{"compound": "LaBS3", "space_group": "Pna2_1", "method": "r²SCAN", "bulk/shear modulus ratio": 2.29, "longitudinal speed of sound [km/s]": 4.78, "transverse wave speed c_T [km/s]": 2.51, "v_m [km/s]": 2.81, "Debye temp. [K]": 301, "glass limit of κ_lat [W/mK]": 0.71}
{"compound": "Mn7GeN2", "space_group": "P4/mmm", "method": "r²SCAN", "remark": "metallic, and in good metals electrons carry most of the heat", "bulk/shear modulus ratio": 1.66, "longitudinal speed of sound [km/s]": 5.54, "transverse wave speed c_T [km/s]": 3.20, "v_m [km/s]": 3.55, "Debye temp. [K]": 454, "glass limit of κ_lat [W/mK]": 1.2}
{"compound": "Hf3Ru4Zn", "space_group": "P4/mmm", "method": "r²SCAN", "remark": "metallic, and in good metals electrons carry most of the heat", "bulk/shear modulus ratio": 2.05, "longitudinal speed of sound [km/s]": 5.11, "transverse wave speed c_T [km/s]": 2.78, "v_m [km/s]": 3.10, "Debye temp. [K]": 367, "glass limit of κ_lat [W/mK]": 0.94}
{"compound": "Sc3In3TiS8", "space_group": "R-3m", "method": "r²SCAN", "bulk/shear modulus ratio": 1.50, "longitudinal speed of sound [km/s]": 4.69, "transverse wave speed c_T [km/s]": 2.79, "v_m [km/s]": 3.09, "Debye temp. [K]": 323, "glass limit of κ_lat [W/mK]": 0.71}
{"compound": "C3H10ClN3S", "space_group": "P-1", "method": "r2SCAN+rVV10", "bulk/shear modulus ratio": 2.25, "longitudinal speed of sound [km/s]": 4.46, "transverse wave speed c_T [km/s]": 2.36, "v_m [km/s]": 2.63, "Debye temp. [K]": 368, "glass limit of κ_lat [W/mK]": 1.1}
{"compound": "Au2La2As3", "space_group": "C2/m", "method": "r²SCAN", "remark": "metallic, and in good metals electrons carry most of the heat", "bulk/shear modulus ratio": 2.10, "longitudinal speed of sound [km/s]": 3.75, "transverse wave speed c_T [km/s]": 2.02, "v_m [km/s]": 2.26, "Debye temp. [K]": 232, "glass limit of κ_lat [W/mK]": 0.52}
{"compound": "ZnCu4Ni3", "space_group": "C2/m", "method": "r²SCAN", "remark": "metallic, and in good metals electrons carry most of the heat", "bulk/shear modulus ratio": 2.66, "longitudinal speed of sound [km/s]": 5.41, "transverse wave speed c_T [km/s]": 2.71, "v_m [km/s]": 3.04, "Debye temp. [K]": 404, "glass limit of κ_lat [W/mK]": 1.2}
{"compound": "RhNaCs2H6", "space_group": "P-3m1", "method": "r²SCAN", "bulk/shear modulus ratio": 1.63, "longitudinal speed of sound [km/s]": 2.52, "transverse wave speed c_T [km/s]": 1.46, "v_m [km/s]": 1.62, "Debye temp. [K]": 180, "glass limit of κ_lat [W/mK]": 0.42}
{"compound": "C14H6Ag2N2NiO10", "space_group": "P-1", "method": "r2SCAN+rVV10", "bulk/shear modulus ratio": 2.45, "longitudinal speed of sound [km/s]": 3.96, "transverse wave speed c_T [km/s]": 2.04, "v_m [km/s]": 2.28, "Debye temp. [K]": 311, "glass limit of κ_lat [W/mK]": 0.94}
{"compound": "Ga4Ni3", "space_group": "Ia-3d", "method": "r²SCAN", "remark": "metallic, and in good metals electrons carry most of the heat", "bulk/shear modulus ratio": 2.18, "longitudinal speed of sound [km/s]": 5.49, "transverse wave speed c_T [km/s]": 2.93, "v_m [km/s]": 3.27, "Debye temp. [K]": 414, "glass limit of κ_lat [W/mK]": 1.1}
{"compound": "IrAlMnO6", "space_group": "P-31c", "method": "r2SCAN+U", "remark": "metallic, and in good metals electrons carry most of the heat", "bulk/shear modulus ratio": 1.55, "longitudinal speed of sound [km/s]": 6.52, "transverse wave speed c_T [km/s]": 3.84, "v_m [km/s]": 4.26, "Debye temp. [K]": 597, "glass limit of κ_lat [W/mK]": 1.8}
{"compound": "CdI2-type magnesium dichloride", "method": "r2SCAN+rVV10", "bulk/shear modulus ratio": 1.68, "longitudinal speed of sound [km/s]": 4.21, "transverse wave speed c_T [km/s]": 2.43, "v_m [km/s]": 2.69, "Debye temp. [K]": 286, "glass limit of κ_lat [W/mK]": 0.64}